W15O37N3 (C2/m, monoclinic) was studied in DFT (r2SCAN) (remark: the magnetic order is undecided), where its net magnetic moment equals 0.04 μB per atom.

Within DFT (r2SCAN), SrAl5Si (P4/mmm, tetragonal) is found to have a net magnetic moment of 0.00 μB per atom.

Within vdW-DF3-opt2, Ta2CBi2S2 (R-3m, rhombohedral) is found to have a net magnetic moment of 0.00 μB per atom.

ScMnCo2Si2 (P21/m) was studied in DFT (r2SCAN), where its net magnetic moment equals 0.00 μB per atom.

CuZnVO4(OH) (P212121) was studied in DFT (r2SCAN) (remark: the magnetic order is undecided), where its net magnetic moment equals 0.11 μB per atom.

YSiS3 (R-3, rhombohedral) was studied in DFT (r2SCAN), where its net magnetic moment equals 0.00 μB per atom.

TaWB2 (I-4m2) was studied in DFT (r2SCAN), where its net magnetic moment equals 0.00 μB per atom.

RbBePO4 (rubidium beryllium phosphate) (Pna2_1, orthorhombic) was studied in DFT (r2SCAN), where its net magnetic moment equals 0.00 μB per atom.

Within rev-vdW-DF2, Sn2TaSe2 (Fmm2, orthorhombic) is found to have a net magnetic moment of 0.00 μB per atom.

Ti2Nb2In (P4/nmm, tetragonal) was studied in DFT (r2SCAN), where its net magnetic moment equals 0.00 μB per atom.

Ba3Pb2Be4Ti4O17 (C2, monoclinic) was studied in DFT (r2SCAN), where its net magnetic moment equals 0.00 μB per atom.

Ba4ScCrW2O12 (R-3m, rhombohedral) was studied in SCAN, where its net magnetic moment equals 0.05 μB per atom.

Ca5Ga2O3N2 (I4/mmm) was studied in DFT (r2SCAN), where its net magnetic moment equals 0.00 μB per atom.

MgNbB4 (P6/mmm) was studied in DFT-PBEsol, where its net magnetic moment equals 0.00 μB per atom.

NbOI2 (niobium oxide diiodide) (C2, monoclinic) was studied in r2SCAN+rVV10, where its net magnetic moment equals 0.00 μB per atom.

LiO2 (lithium superoxide) (P-42_1m, tetragonal) was studied in DFT (r2SCAN), where its net magnetic moment equals 0.00 μB per atom.

Within DFT (r2SCAN), Cu3ScS4 (I-42m, tetragonal) is found to have a net magnetic moment of 0.21 μB per atom.

Within DFT (r2SCAN), SnTaS2 (R-3m, rhombohedral) is found to have a net magnetic moment of 0.00 μB per atom.

Within hybrid DFT (HSE06), TlGaP2 (I-42d) is found to have a net magnetic moment of 0.00 μB per atom.

Pd2AuZn (P4/mmm, tetragonal) was studied in DFT (r2SCAN), where its net magnetic moment equals 0.00 μB per atom.

Within DFT (r2SCAN), K-β-alumina (KAl11O17) is found to have a net magnetic moment of 0.00 μB per atom.

Within DFT (r2SCAN), Ba2ZnP2 (Ibam, orthorhombic) is found to have a net magnetic moment of 0.00 μB per atom.

RbBaTiTaO6 (P3m1, trigonal) was studied in DFT (r2SCAN), where its net magnetic moment equals 0.00 μB per atom.

Within DFT (r2SCAN), Cu2BN (R3m, rhombohedral) is found to have a net magnetic moment of 0.00 μB per atom.